First-principles data

[rMS-RPBEl] RuNi2Cu2 (space group R-3m), (11-20) surface, 6.4 Å film (remark: doubtful: it includes the strain energy of another functional's geometry): surface energy = 2.20 J/m2
[PET-OMAD-S (machine-learned potential)] Zr4Ag3AuZn8 (space group Imm2): energy of formation = -0.28 eV/atom
[hybrid DFT (HSE06)] Mn6B2Si (space group Immm), neutral Si vacancy (10-fold site), 36-atom cell, from the pure elements (remark: doubtful: it includes the strain energy of another functional's geometry): defect formation energy = -20.20 eV
[vdW-DF-C09] Zr4CoIrPt2Cu4Al4 (space group I-42m) (remark: doubtful: it includes the strain energy of another functional's geometry): energy of formation = -0.66 eV/atom